Simulation summary

Sr12Fe7WO28 (P4mm, No. 99), neutral vacancy on the O sublattice (VO) | r2SCAN+U | ΔM_tot per vacancy: 2 μB